Computed values

Calculations on TiPtTe4 in P2/m with WC yield a density of states within about 0.2 eV of the Fermi level of 0.609 states/eV per atom, a spin polarisation near the Fermi level of 14.21 % and a largest spin moment on one atom of 0.145 μB. Calculations on ZnCu in P4mm with vdW-DF2 (remark: doubtful) yield a density of states within about 0.2 eV of the Fermi level of 0.246 states/eV per atom.